Simulation summary

* HCl adsorbed on Si-terminated CoSi2(111) precovered with 5.4 SiCl per nm², 1.12 nm² cell: rev-vdW-DF2 (remark: this method missed its lab check on clean surfaces) E_ads (negative if bound) -0.31 eV, ΔΔE_ads vs. clean surface (positive = weaker binding) -0.09 eV
* Mo(NtBu)2(NMe2)2 adsorbed on amorphous Si3N4 with 4.3 NH2 and 4.3 NH per nm², coverage 0.43 per nm², intact: rev-vdW-DF2//r2SCAN+rVV10 (remark: not checked against measurements; partly dissociated, with a bond stretched by over 18%; one small patch, and a learned potential made the glass; the surface is metastable, as it has a lower form; a bond of the surface opens) adsorption energy E_ads (negative = exothermic) -1.17 eV
* SiH₃ on α-cristobalite SiO₂(101) with 4.9 single silanols per nm², coverage 0.61 per nm², intact: ωB97M-V//r2SCAN+rVV10 (remark: the same calculation in r2SCAN+rVV10 missed its lab check) adsorption energy E_ads (negative = exothermic) -0.23 eV
* ZrCl₄ on the hydroxylated (111) surface of cubic bixbyite In₂O₃, 3.4 bridging OH nm⁻², coverage 0.56 per nm², intact: r2SCAN+rVV10 (remark: not checked against measurements; at best metastable, as a reacted form is lower in r2SCAN+rVV10; a bond of the surface opens) adsorption energy E_ads (negative = exothermic) -3.00 eV
* TaCl₅ adsorbed at the a-Al₂O₃ surface with an F density of 7.2 per nm², coverage 0.90 per nm², intact: ωB97M-V//r2SCAN+rVV10 (remark: not checked against measurements; one small patch, and a learned potential made the glass; the surface is metastable, as it has a lower form; a bond of the surface opens) adsorption energy E_ads (negative = exothermic) -1.58 eV
* F adatom on clean amorphous InGaZnO₄, coverage 0.86 per nm²: RPBE-D3//r2SCAN+rVV10 (remark: not checked against measurements; one small patch, and a learned potential made the glass) adsorption energy E_ads (negative = exothermic) -2.49 eV, adsorption energy using one-half the total energy of free F₂ as the zero -1.51 eV
* TiN(111) with a full layer of O in place of the next N layer, with adsorbed HCl, coverage 1.08 per nm², intact: vdW-DF2 (remark: not checked against measurements; an idealized termination) adsorption energy E_ads (negative = exothermic) -0.19 eV
* BMe3 adsorbed on bare Si(100), with buckled dimers (p(2×2)), coverage 0.85 per nm², intact: ωB97M-V//r2SCAN+rVV10 (remark: the same calculation in r2SCAN+rVV10 missed its lab check; at best metastable, as a reacted form is lower in r2SCAN+rVV10) adsorption energy E_ads (negative = exothermic) -0.57 eV
* Si(nPr)(OMe)3 adsorbed on amorphous HfO2 with 6.7 OH per nm², coverage 0.42 per nm², intact: RPBE-D3//r2SCAN+rVV10 (remark: not checked against measurements; one small patch, and a learned potential made the glass) adsorption energy E_ads (negative = exothermic) -1.27 eV
* trisilylamine adsorbed on AlN(0001), with NH2 on three in four of the top Al atoms and NH3 on the rest, coverage 1.00 per nm², intact: HSE06-D3//r2SCAN+rVV10 (remark: not checked against measurements; the slab has an unscreened polarization field) adsorption energy E_ads (negative = exothermic) -0.61 eV
* acetic acid adsorbed on Ir(111), with a quarter layer of O in fcc hollows (2×2), coverage 0.98 per nm², intact: rev-vdW-DF2 (remark: not checked against measurements; at best metastable, as a reacted form is lower in r2SCAN+rVV10) adsorption energy E_ads (negative = exothermic) -1.01 eV
* Al(Me-amd)Cl₂/CoAl(110) (Al/Co termination), Me-amd: N,N'-dimethylacetamidinate: r2SCAN+rVV10//rev-vdW-DF2 (remark: the same calculation in rev-vdW-DF2 missed its lab check; the slab's lower magnetic state isn't used) E_ads (negative if bound) -2.35 eV, ΔE_f (vs. Al(s), CH₄(g), NH₃(g), HCl(g), H₂(g)) -0.96 eV
* pyridine adsorbed on a free monolayer of MoS2, with one top S in 16 missing, coverage 0.72 per nm², intact: HSE06-D3//r2SCAN+rVV10 (remark: not checked against measurements) adsorption energy E_ads (negative = exothermic) -0.64 eV
* atomic S adsorbed on bare cubic TaN(100), distorted, coverage 0.65 per nm²: vdW-DF2 (remark: the same calculation in r2SCAN+rVV10 missed its lab check; the clean slab has a lower form in this method; the thin slab distorts; the surface is metastable, as it has a lower form) adsorption energy E_ads (negative = exothermic) -4.78 eV
* imidazole adsorbed on hydroxylated anatase TiO2(001), with 4.7 terminal OH per nm², coverage 0.78 per nm², intact: ωB97M-V//r2SCAN+rVV10 (remark: not checked against measurements; the real surface's reconstruction is left out) adsorption energy E_ads (negative = exothermic) -1.24 eV
* SiH₃ adsorbate on the clean (0001) surface of cobalt, coverage 1.19 per nm², intact: vdW-DF2 (remark: the same calculation in r2SCAN+rVV10 missed its lab check) adsorption energy E_ads (negative = exothermic) -2.16 eV
* TiCl₄ on the clean SrO-terminated tetragonal SrTiO₃(001) surface, coverage 0.83 per nm², intact: rev-vdW-DF2//r2SCAN+rVV10 (remark: not checked against measurements; the real surface's reconstruction is left out; a bond of the surface opens) adsorption energy E_ads (negative = exothermic) -4.09 eV
* HfCl₄/monolayer MoSe₂, freestanding, coverage 0.66 per nm², intact: rev-vdW-DF2//r2SCAN+rVV10 (remark: not checked against measurements) adsorption energy E_ads (negative = exothermic) -0.41 eV
* NH3 adsorbed on Mo(110) precovered with 1.1 C6H6 per nm², 1.75 nm² cell: RPBE//rev-vdW-DF2 (remark: the same calculation in rev-vdW-DF2 missed its lab check on clean surfaces) E_ads (negative if bound) -0.56 eV
* phenol adsorbed on bare Rh(111), coverage 1.01 per nm², intact: r2SCAN+rVV10 (remark: this method missed its lab check) adsorption energy E_ads (negative = exothermic) -2.88 eV
* MoOBr₂ adspecies on the Si termination of Mo₃Si(110): r2SCAN+rVV10//rev-vdW-DF2 (remark: the same calculation in rev-vdW-DF2 missed its lab check) E_ads (negative if bound) -4.12 eV, ΔE_form (ref. Mo(s), HBr(g), H₂O(g), H₂(g)) -3.33 eV
* adsorbed CH₃NNH on Pt(111): rev-vdW-DF2 (remark: this method missed its lab check) E_ads (negative if bound) -1.68 eV, formation energy relative to CH₄(g), NH₃(g) and H₂(g) 2.09 eV
* MoF₆ adsorbate on the clean (111) surface of copper, coverage 1.14 per nm², intact: vdW-DF2 (remark: the same calculation in r2SCAN+rVV10 missed its lab check) adsorption energy E_ads (negative = exothermic) -1.31 eV
* CF₂ on the bare GaAs(110) surface, coverage 0.74 per nm², intact: rev-vdW-DF2//r2SCAN+rVV10 (remark: the same calculation in r2SCAN+rVV10 missed its lab check; a bond of the surface opens) adsorption energy E_ads (negative = exothermic) -1.19 eV
* CH3CH(CH3)OH adsorbed on Ru(0001): r2SCAN+rVV10//rev-vdW-DF2 (remark: the same calculation in rev-vdW-DF2 missed its lab check) E_ads (negative if bound) -1.10 eV, formation energy relative to CH₄(g), H₂O(g) and H₂(g) 1.27 eV
* Si₃H₈/MoSi₂(101̄1) (hexagonal phase, Si termination): r2SCAN+rVV10//rev-vdW-DF2 (remark: the same calculation in rev-vdW-DF2 missed its lab check) E_ads (negative if bound) -0.48 eV, reaction energy of formation from gaseous SiH₄ and gaseous H₂ -0.30 eV
* atomic I adsorbed on Si-terminated C54-TiSi2(111) precovered with 17.6 Si per nm², 1.36 nm² cell: optB88-vdW//rev-vdW-DF2 (remark: the same calculation in rev-vdW-DF2 missed its lab check on clean surfaces; the surface itself rearranges; the layer rearranges into a lower form than its reference; the layer has a lower arrangement that the search missed; the search may have missed a lower arrangement of the layer) E_ads (negative if bound) -3.07 eV, ΔΔE_ads vs. clean surface (positive = weaker binding) -0.63 eV
* SiFI₃ adsorbed on Si-terminated PtSi(011) (axes b < a < c): RPBE//rev-vdW-DF2 (remark: the same calculation in rev-vdW-DF2 missed its lab check; a pose with a barely broken bond is lower; some starts fell apart, so it may be short-lived) E_ads (negative if bound) 0.31 eV, formation energy referenced to gas-phase HF, SiH₄, HI and H₂ -2.50 eV
* SiH₂Cl₂/monolayer WSe₂, freestanding, coverage 0.66 per nm², intact: ωB97M-V//r2SCAN+rVV10 (remark: not checked against measurements) adsorption energy E_ads (negative = exothermic) -0.40 eV
* atomic O adsorbed on W(110), with half a layer of O in threefold hollows (2×1), coverage 0.88 per nm²: RPBE (remark: not checked against measurements; a bond of the surface opens) adsorption energy E_ads (negative = exothermic) -6.30 eV, adsorption energy using one-half the total energy of free O₂ as the zero -3.40 eV
* ZrCl₄(ads) on bare β-phase Ga₂O₃(010), coverage 0.73 per nm², intact: HSE06-D3//r2SCAN+rVV10 (remark: not checked against measurements; the surface is metastable, as it has a lower form; at best metastable, as a reacted form is lower in r2SCAN+rVV10; a bond of the surface opens) adsorption energy E_ads (negative = exothermic) -4.05 eV
* iPrOH adsorbed on Si0.5Ge0.5(100), with OH on each dimer's Si and H on its Ge, on alternate sides of the row, coverage 0.82 per nm², intact: HSE06-D3//r2SCAN+rVV10 (remark: not checked against measurements; one random arrangement of the alloy) adsorption energy E_ads (negative = exothermic) -0.78 eV